rev-vdW-DF2 gives the conversion of adsorbed AlH3I and adsorbed TaI4 into adsorbed TaHI4 and adsorbed AlH2I on Al-terminated Al3Ta(110) (remark: this method missed its lab check) an activation barrier from the separately adsorbed reactants of 0.89 eV.
RPBE//rev-vdW-DF2 gives SiCH3* + H* → CH4* + Si* on the silicon-terminated (10-12) surface of TaSi2 an activation barrier from the separately adsorbed reactants of 2.12 eV.
r2SCAN+rVV10//rev-vdW-DF2 gives the reaction Ru(Cp)* + H* → Ru* + CpH* on Ru(10-11) (remark: the same calculation in rev-vdW-DF2 missed its lab check; the path may rise further; only an estimate, as no saddle converged) an activation barrier from the separately adsorbed reactants of 2.42 eV.
RPBE//rev-vdW-DF2 gives the conversion of adsorbed C2H5 and adsorbed oxygen into adsorbed CH3CH and adsorbed OH on W(110) an activation barrier from the separately adsorbed reactants of 1.42 eV.
r2SCAN+rVV10//rev-vdW-DF2 gives the reaction of adsorbed MoBr4 with adsorbed Zn to give adsorbed MoBr3 and adsorbed ZnBr on Mo(110) pre-covered with 14.3 Zn atoms per nm² (1.12 nm² cell) (remark: the same calculation in rev-vdW-DF2 missed its lab check on clean surfaces' barriers; the barrier may be too low, as DFT didn't follow the whole path; DFT didn't follow the whole path) an activation barrier from the separately adsorbed reactants of 0.49 eV.
RPBE//rev-vdW-DF2 gives the surface reaction hfac(ads) + HCOOH(ads) → Hhfac(ads) + HCOO(ads) on Cu(111) (Hhfac: hexafluoroacetylacetone (enol), hfac: hexafluoroacetylacetonate) an activation barrier from the separately adsorbed reactants of 0.99 eV.
r2SCAN+rVV10//rev-vdW-DF2 gives the reaction Rh(acac)3* + H* → Rh(acac)2* + Hacac* on Rh(111) (Hacac: acetylacetone (enol), acac: acetylacetonate) (remark: the same calculation in rev-vdW-DF2 missed its lab check; the energy of spin polarization is rev-vdW-DF2's; only an estimate, as no saddle converged; the slab's lower magnetic state isn't used) an activation barrier from the separately adsorbed reactants of 1.55 eV.
rev-vdW-DF2 gives the reaction TiCpCl3* + SiH3* → TiCpCl2* + SiH3Cl* on Si-terminated TiSi(210) (axes b < c < a) (remark: this method missed its lab check) an activation barrier from the separately adsorbed reactants of 0.23 eV.
rev-vdW-DF2 predicts that HCl* + O* → OH* + Cl* on the silicon-terminated (110) surface of Mo5Si3 (remark: this method missed its lab check) has an activation barrier from the separately adsorbed reactants of 0.09 eV.
r2SCAN+rVV10//rev-vdW-DF2 gives the reaction Ti(CH3CH(CH3)O)* + H* → Ti* + CH3CH(CH3)OH* on N/Ti-terminated TiN(100) (remark: the same calculation in rev-vdW-DF2 missed its lab check; the saddle is only one stage's, and another may be higher; DFT didn't follow the whole path; the top lies below the separated reactants or products) an activation barrier from the separately adsorbed reactants of 1.90 eV.
rev-vdW-DF2 predicts that the reaction Ta(NH2)Cl3* + H* → Ta(NH2)Cl2* + HCl* on N-terminated ε-TaN(10-11) (remark: this method missed its lab check; the saddle is mainly another motion than the bond's breaking; a reactant or product has no intact minimum) has an activation barrier from the separately adsorbed reactants of 3.06 eV.
rev-vdW-DF2 predicts that the reaction of adsorbed MoNF4 with adsorbed H to produce adsorbed MoNF3 and HF on the Mo/N-terminated (001) surface of β-Mo2N (remark: this method missed its lab check) has an activation barrier from the separately adsorbed reactants of 1.58 eV.
RPBE//rev-vdW-DF2 predicts that the surface step NH3* + O* → NH2* + OH* on the Al/Ir-terminated (110) face of IrAl (remark: the saddle has no imaginary mode on a rigid slab) has an activation barrier from the separately adsorbed reactants of 0.92 eV.
optB88-vdW//rev-vdW-DF2 gives the reaction NH* + O* → OH* + N* on Si-terminated NbSi2(10-12) (remark: the same calculation in rev-vdW-DF2 missed its lab check; the surface itself rearranges) an activation barrier from the separately adsorbed reactants of 1.20 eV.
r2SCAN+rVV10//rev-vdW-DF2 predicts that the conversion of adsorbed Ir(CH2CHCH2)2 and adsorbed oxygen into adsorbed Ir(CH2CHCH2) and adsorbed CH2CH(CH2)O on Ir(211) (remark: the same calculation in rev-vdW-DF2 missed its lab check; only an estimate, as no saddle converged) has an activation barrier from the separately adsorbed reactants of 2.79 eV.
optB88-vdW//rev-vdW-DF2 gives the reaction HF* + O* → OH* + F* on Al-terminated θ-CuAl2(001) (remark: the same calculation in rev-vdW-DF2 missed its lab check; a lower minimum lies just before the saddle) an activation barrier from the separately adsorbed reactants of 0.44 eV.